DFT results

[r2SCAN] AgZn₂ [Fd3̄m]: formation energy from the elements = -0.05 eV per atom
[r2SCAN] BaGeH [Cmcm]: formation energy from the elements = -0.58 eV per atom
[PBEsol] GeLi₂O₄Sn [Cm]: formation energy from the elements = -1.78 eV per atom
[r²SCAN+rVV10] AuBa₂Mn₂P₃ [P3m1]: formation energy from the elements = -0.96 eV per atom
[PBEsol] CaCuSb₂ [P4/nmm]: formation energy from the elements = -0.51 eV per atom
[r2SCAN] HoKO₆Ti₂ [Pbcm]: formation energy from the elements = -3.33 eV per atom
[r2SCAN] Si₂Ta₃ [P4/mbm]: formation energy from the elements = -0.61 eV per atom
[r2SCAN] CaLa2B10O19 [C2]: formation energy from the elements = -2.93 eV per atom
[r2SCAN] La₃Li₅ [P4/mmm]: formation energy from the elements = 0.02 eV per atom
[r²SCAN+D4] B₂HgO₆Ti [R3̄]: formation energy from the elements = -2.39 eV per atom
[vdW-DF3-opt2] As₂Ge₂Sr [R3̄m]: formation energy from the elements = -0.46 eV per atom
[PBE] FeP4 [C2/c]: formation energy from the elements = -0.40 eV per atom
[r2SCAN] Ni₃Sb₄Ti₃ [I4̄3d]: formation energy from the elements = -0.43 eV per atom
[r²SCAN+rVV10] wurtzite LiBr [P63mc]: formation energy from the elements = -1.72 eV per atom [experiment: LiBr (cubic, Fm-3m): formation enthalpy = -350 kJ/mol]
[r²SCAN+rVV10] Ba₂O₆TiZr [Fm3̄m]: formation energy from the elements = -3.58 eV per atom
[r2SCAN] BC₃Lu₃O₁₂ [R32]: formation energy from the elements = -2.61 eV per atom